Formula  Symmetry  Theory  Remark  Heat of formation [eV atom⁻¹]
orthorhombic SrSbNO2  #46  HSE  -  -1.3
tetragonal LaBi2O4Br  #123  HSE  -  -2.0
K2InGaH4  Amm2  optB88-vdW  -  -0.2
orthorhombic LaYPt2  #38  HSE  doubtful: it includes the strain energy of another functional's geometry  -1.3